{"formula": "amorphous SiO2 with 4.1 OH per nm²", "case": "reaction O-H* + SiH2Me2 → O-SiHMe2* + H2 (first ligand exchange), 1.45 nm² cell", "xc": "transition-state theory on rev-vdW-DF2//r2SCAN+rVV10", "remark": "r2SCAN+rVV10 missed its lab check on barriers; one patch of a glass that a learned potential made", "decadic logarithm of the unimolecular rate constant (s⁻¹) for reaction of the adsorbed complex at 300 °C": 0.2, "decadic logarithm of the unimolecular rate constant (s⁻¹) for reaction of the adsorbed complex at 400 °C": 2.0}